| compound | symmetry | system | method | ΔE_sub [eV] |
|---|---|---|---|---|
| In5SnSb3Te | P1 | Mg substituting for In (site 5 of 5), 1 in 15 | PET-OMat-S (machine-learned potential) | -0.3 |
| intermetallic TiAl5 | C2/m | substitutional indium on the aluminum site (site 1 of 3), substitution level 1/30 | DFT-HSE06 | 0.8 |